Task: estimate the HISS result for a (110) slab of Fe4ZnGa (space group C2/m, #12) (3.5 Å slab).
Answer: calculated Eg 0.00 eV